Computed values

According to r2SCAN+rVV10//rev-vdW-DF2, the reaction Al(dmap)Cl* → Al(dmap)* + Cl* on Al-terminated θ-CuAl2(001) (dmap: 1-dimethylamino-2-propoxide) (remark: this method puts whole depositions too far uphill) has a reaction energy with each species adsorbed separately of 0.44 eV.

At the r2SCAN on r2SCAN+rVV10 geometries level, the reaction Si-C + NH3 → Si-NH2 + H-C of one molecule with one Si-C bond in a-SiCN:H with 21 at.% H (modeled as Si$_{46}$N$_{32}$C$_{26}$H$_{28}$) (at one 1.96 Å bond picked for a low transition state, with the attacked Si bonded to 1 H and 3 C, and the leaving C to 4 Si at angles of 87°, 99° and 117° to the bond) (remark: the same calculation in r2SCAN+rVV10 missed its lab check on reaction energies; the glass is a bond-switching model; this glass's gap and easiest reactions may be those of defects) shows a net reaction energy E$_{rxn}$ (reference: molecule in vacuum and empty glass matrix, negative values favorable) of -0.43 eV.

According to rev-vdW-DF2//r2SCAN+rVV10, the reaction BuSH → SBu* + H* (by S-H scission, with the H going to the surface's O; BuSH = butanethiol) on Ru(0001) + (2×2)-O_hcp at θ = 1/4 (1.01 nm² cell) (remark: not checked against measurements) has a reaction energy with the products still adsorbed and the surface annealed, referenced to the separated reactants of -2.00 eV.

According to r2SCAN+rVV10//rev-vdW-DF2, the reaction CH3NH* → CH2NH* + H* on Co(0001) (remark: not checked against measurements) has a reaction energy with each species adsorbed separately of -0.15 eV.